Simulation summary

Within PET-OMat-S (machine-learned potential), MnFe<sub>2</sub>Pt<sub>4</sub>Ni<sub>5</sub> in Pmmm (remark: without LO-TO splitting) is found to have a highest-frequency Γ mode without LO–TO splitting of 248 cm^-1.
Within PW91, ordered Mg<sub>0.75</sub>Zn<sub>0.25</sub>S<sub>0.75</sub>Se<sub>0.25</sub> in Pmm2 (-3% biaxial strain in the (001) plane) (remark: doubtful) is found to have a directional harmonic mean hole mass ⟨1/m<sub>h</sub>*⟩⁻¹ of 0.820 m0.
Within GW (G0W0 from PBE), CdHF in F-43m is found to have a calculated E<sub>g</sub> of 3.64 eV.
Pb3HfTi2O9 in Cmmm was studied in DFT (LDA), where its directional harmonic mean hole mass ⟨1/m<sub>h</sub>*⟩⁻¹ equals 0.433 m0.
Within MACE-MPA-0 (machine-learned potential), NbOsO<sub>4</sub> in Cmmm is found to have an E<sub>form</sub> of -1.79 eV atom⁻¹.
ZrSiC<sub>2</sub> in R3m (+1.2% biaxial strain in the (0001) plane) was studied in PBE+SOC, where its calculated smallest direct gap equals 1.026 eV.
Within DFT-PBEsol, Ti<sub>2</sub>WNiSi<sub>4</sub> in Pm (+1.2% biaxial strain in the (001) plane) is found to have a cell length a of 4.899 Å, a b lattice parameter of 3.742 Å, a c-axis length of 6.097 Å, a D<sub>calc</sub> of 6.786 g/cm^3, a mean nearest-neighbour (NN) spacing of 2.394 Å and a minimum first-shell distance around W of 2.580 Å.
Within DFT-r2SCAN, MnSnBi in Fmmm (-2.25% biaxial strain in the (010) plane, other dimensions held) is found to have a density of states within about 0.2 eV of the Fermi energy of 0.525 states/eV per atom, a spin polarisation of the electronic states near the Fermi level of -27.24 % and a highest spin magnetic moment among all atomic sites of 3.548 Bohr magnetons.